Calculated properties

Crystal & Symmetry & Case & Theory & Result \\
\hline
tetragonal BaSr$_{3}$Ni$_{4}$Si$_{4}$ & I4mm & (100) biaxial strain, ε = +0.75% & r2SCAN+SOC & DOS within ~0.4 eV of E$_{F}$ 0.653 states/eV per atom; elastic strain energy 0.512 meV atom⁻¹; direction-averaged in-plane stress σ$_{ip}$ (positive for tension) 0.454 GPa \\
Zr2TeSe & Imma & - & r2SCAN+D3(BJ) & DOS within ~0.4 eV of E$_{F}$ 0.556 states/eV per atom; highest Γ-point phonon frequency of the simulation cell 220.5 cm⁻¹; mixing energy relative to ZrTe and ZrSe in the P4/nmm structure 27.78 meV atom⁻¹ \\
rhombohedral B$_{6}$Ge & R$\bar{3}$m & - & rev-vdW-DF2 & DOS within ~0.4 eV of E$_{F}$ 0.138 states/eV per atom \\
trigonal TiMo$_{3}$S$_{4}$Te$_{4}$ & P3m1 & [11$\bar{2}$0] axis strained uniaxially by +1% & optB88-vdW & DOS within ~0.4 eV of E$_{F}$ 0.373 states/eV per atom \\
cubic Mo$_{6}$IrPt & Pm$\bar{3}$ & - & DFT-HSE06 & DOS within ~0.4 eV of E$_{F}$ 0.800 states/eV per atom \\
Ta4ZrNb & P2/m & - & DFT-HSE06 & DOS within ~0.4 eV of E$_{F}$ 1.143 states/eV per atom; mixing energy relative to Ta$_{2}$Nb and Ta$_{2}$Zr in the I4/mmm structure 41.10 meV atom⁻¹ \\
monoclinic ordered Hf$_{1.25}$Zr$_{0.75}$S & Cm & - & r2SCAN+SOC & DOS within ~0.4 eV of E$_{F}$ 0.316 states/eV per atom \\
orthorhombic LaCuAl & Imm2 & - & optB88-vdW & DOS within ~0.4 eV of E$_{F}$ 0.707 states/eV per atom \\